When CuAg4Sn (C2/m) is calculated with HSEsol, the volume is 17 Å³ per atom.
We ran HSE06 on InNi2Ba2 (R-3m) (at 4 GPa) and found that its volume is 29 Å³ per atom.
We ran PET-MAD-S 1.6+D3(BJ) (machine-learned potential) on MgSr5O6 (C2/m) (+3% biaxial strain in the (100) plane, other dimensions held) and found that its energy relative to the unstrained cell is 19.61 meV/atom and its mean in-plane stress, positive in tension is 6.270 GPa.
When Ga5PBi2Sb2 (R3m) is calculated with r2SCAN+D4, the formation energy is -0.1 eV per atom.
When GaInCuAuTeSe3 (P1) is calculated with HSE06, the mean electron effective mass is 0.09 electron masses.
We ran r2SCAN+D3(BJ) on PtSnS2Se2 (C2/m) (-1.6% uniaxial strain along [001]) and found that its volume is 23 Å³ per atom.
We ran r2SCAN on Y2B3C (Imm2) (remark: without LO-TO splitting) and found that its highest zone-center phonon frequency is 779 cm⁻¹.
When LiAg2NbS4 (P-42m) is calculated with r2SCAN, the mean electron effective mass is 1.35 electron masses.
We ran PBEsol on Ni2SrB2N (I4/mmm) and found that its density of states within about 0.2 eV of the Fermi level is 0.521 states/eV per atom, its shear modulus (Hill average) is 68.04 GPa, its Young's modulus (Hill average) is 179.1 GPa, its elastic constant C11 is 227.9 GPa, its elastic constant C12 is 138.6 GPa and its elastic constant C13 is 134.6 GPa.
When RhCu3 (Pmmm) (on the lattice of AuCu3) is calculated with SCAN, the net magnetic moment is 0.2 μB per atom.
We ran PBEsol on NbTi2N3 (Immm) (remark: without LO-TO splitting) and found that its highest zone-center phonon frequency is 578 cm⁻¹.
We ran LDA on Au3MnS4 (I-42m) and found that its density of states within about 0.4 eV of the Fermi level is 0.567 states/eV per atom, its spin polarisation near the Fermi level is 28.58 % and its largest spin moment on one atom is 1.783 μB.
We ran HSE06 on NaIF (I4/mmm) and found that its lowest optical phonon at the zone centre (negative if imaginary) is -116.8 cm⁻¹.
We ran PBEsol on PtSrGe3 (Fmm2) and found that its density of states within about 0.4 eV of the Fermi level is 0.315 states/eV per atom and its highest zone-centre vibration of the computed cell is 246.3 cm⁻¹.
We ran r2SCAN on CrInCaF6 (P312) and found that its bulk modulus is 33 GPa.
When Na4H2O2BrCl (Pm) (-2% uniaxial strain along [010]) is calculated with CAM-B3LYP (remark: without LO-TO splitting), the highest zone-center phonon frequency is 3824 cm⁻¹.